DFT results

GaAlAs2 (P-4m2) with Be on 12.5% of the Ga sites (1.4×10²¹ cm⁻³), ordered alloy, periodic array of neutral dopants, at the undoped r2SCAN lattice, no spin-orbit coupling; LAK on r2SCAN geometries (remark: not checked against measurements); number of valence-band holes per acceptor 1
Mg-doped InAlP2 (P-4m2, 1.4×10²¹ cm⁻³, 12.5% of Al sites substituted), ordered alloy, neutral dopants in a periodic supercell, undoped r2SCAN lattice parameters, without SOC; TASK on r2SCAN geometries (remark: not checked against measurements); number of valence-band holes per acceptor 1
GaAlAs2 (P-4m2) doped with cadmium to 3.4×10²⁰ cm⁻³ (3.12% of the gallium sites), ordered alloy, neutral dopants in a periodic supercell, undoped r2SCAN lattice parameters, without SOC; TASK on r2SCAN geometries (remark: not checked against measurements); number of valence-band holes per acceptor 1
ZnTe (F-43m) at a substitutional Na doping level of 5.6×10²⁰ cm⁻³ (Zn-site dopant fraction x = 3.12%), without spin-orbit coupling, r2SCAN+rVV10 cell size and shape kept as before doping, periodically spaced neutral dopants; r2SCAN (remark: not checked against measurements); number of valence-band holes per acceptor 1